Li2ZnGe (F-43m) by HSE06+D3 → computed direct band gap 1.85 eV
potassium thioantimonate (#36) by HSE06 → computed direct band gap 3.44 eV